DFT results

Formula, Symmetry, Case, Functional, Remark, Result
Al4GeO8, C2/m, "(001) surface, 22.8 Å film", AM05, -, ionization energy 6.62 eV
rhombohedral CoSnO₃, R3c, -, PET-OMat-S (machine-learned potential), not the ground state, shear modulus (Hill average) 72.56 GPa; Young's modulus (Hill average) 189.9 GPa; elastic constant C11 279.0 GPa; elastic constant C12 132.0 GPa; elastic constant C13 114.0 GPa; elastic constant C33 226.0 GPa
δ-GaSe, P63mc, "sheet, 3 layers", rev-vdW-DF2, -, mean electron effective mass 0.13 m_e
monoclinic HfZr₂TiSi₄, Pm, "Ta substituting for Zr (site 1 of 2), doped with 25% tantalum", DFT-r2SCAN, -, lattice constant a 5.181 Å; lattice constant b 3.737 Å; lattice constant c 6.788 Å; mean distance from the doped site to its 7 nearest neighbours 2.707 Å; change in volume per atom -2.221 %
CaMnZn2, P4/nmm, -, DFT-PBEsol, -, calculated band gap 0.00 eV
rhombohedral Sr₂OS, R3̄m, "(112̄0) slab, 5.9 Å thick film", DFT-PBEsol, -, electron affinity 2.40 eV
hexagonal ordered In₀.₅Ga₀.₅S, P6₃mc, "two-dimensional (2D) nanosheet, 1 ML", r2SCAN+D3(BJ), -, hole mass (harmonic mean over directions) 3.453 m_e
orthorhombic HfTiN, Cmmm, "(100) slab, 7.0 Å thick film", PET-OMat-S (machine-learned potential), -, surface energy 1.90 J/m2
rhombohedral Rb₂O, R3̄m, "(112̄0) slab, 10.7 Å thick film", DFT-PBE, -, ionization energy 2.22 eV
trigonal AuCu₂, P3̄m1, -, DFT-PBE, -, lattice constant a 2.782 Å; lattice constant c 6.429 Å
orthorhombic AgCu₂Al, Cmmm, "Pt substituting for Cu, substitution level 1/16", DFT-PBE, -, lattice constant a 5.569 Å; lattice constant b 7.135 Å; lattice constant c 2.882 Å; mean distance from the doped site to its 12 nearest neighbours 2.756 Å; change in volume per atom 0.838 %
guanajuatite (Bi₂Se₃), -, "(100) slab, 5.8 Å thick film", PET-OMAD-S (machine-learned potential), -, surface energy 0.12 J/m2
rhombohedral ordered Ge₁.₅Si₁.₅N₄, R3̄m, "S substituting for N (next to 3 Ge and 1 Si), substitution level 1/16", DFT-PBE, -, substitution energy 3.74 eV
tetragonal MoO₂, -, "(100) slab, 4.7 Å thick film", SevenNet-0 (machine-learned potential), -, surface energy 1.15 J/m2
orthorhombic Li₂GeO₃, Cmc2₁, "F substituting for O (4-fold site), substitution level 1/18", PW91, -, net spin moment of the cell 1 μB; largest spin moment on one atom 0.383 μB
tetragonal Co₉S₈, I4/mmm, -, DFT (LDA), -, density of states within about 0.4 eV of the Fermi level 0.445 states/eV per atom